First-principles data

Within RPBE on rescaled r2SCAN geometries, Al3Sc (space group Pm-3m) (remark: not checked against measurements) is found to have a bulk ballistic G/A along [110] (T = 300 K) of 0.562 ×10¹⁵ S/m².

Within DFT (r2SCAN), W (space group Im-3m) (remark: not checked against measurements) is found to have a bulk ballistic G/A along [101̄] (T = 300 K) of 0.791 ×10¹⁵ S/m².

Within PBEsol on rescaled r2SCAN geometries, CoSi2 (space group Fm-3m) (remark: not checked against measurements) is found to have a bulk ballistic G/A along [110] (T = 300 K) of 0.804 ×10¹⁵ S/m².

Within DFT (r2SCAN), TaN (space group P6̄m2) (remark: not checked against measurements) is found to have a bulk ballistic G/A along [12̄10] (T = 300 K) of 0.0358 ×10¹⁵ S/m².

Within RPBE on rescaled r2SCAN geometries, TiSi (space group Pnma) (remark: not checked against measurements) is found to have a bulk ballistic G/A along [100] (T = 300 K) of 0.243 ×10¹⁵ S/m².

Within DFT (r2SCAN), MoP (space group P6̄m2) (remark: not checked against measurements) is found to have a bulk ballistic G/A along [21̄1̄0] (T = 300 K) of 0.600 ×10¹⁵ S/m².

Within PBEsol on rescaled r2SCAN geometries, AlRh (space group Pm3̄m) (remark: not checked against measurements) is found to have a bulk ballistic G/A along [001] (T = 300 K) of 0.482 ×10¹⁵ S/m².

WC (space group P6̄m2) was studied in PBEsol + non-self-consistent spin-orbit coupling on rescaled r2SCAN geometries (remark: not checked against measurements), where its bulk ballistic G/A along [0001] (T = 300 K) equals 0.239 ×10¹⁵ S/m².

PtSi (space group Pnma) was studied in DFT (r2SCAN) (remark: not checked against measurements), where its bulk ballistic G/A along [010] (T = 300 K) equals 0.429 ×10¹⁵ S/m².

AlRu (space group Pm3̄m) was studied in PBEsol on rescaled r2SCAN geometries (remark: not checked against measurements), where its bulk ballistic G/A along [101̄] (T = 300 K) equals 1.37 ×10¹⁵ S/m².

Within DFT (r2SCAN), RuSi (space group Pm3̄m) (remark: not checked against measurements) is found to have a bulk ballistic G/A along [111] (T = 300 K) of 0.435 ×10¹⁵ S/m².

PtAl (space group P213) was studied in PBEsol + non-self-consistent spin-orbit coupling on rescaled r2SCAN geometries (remark: not checked against measurements), where its bulk ballistic G/A along [100] (T = 300 K) equals 0.198 ×10¹⁵ S/m².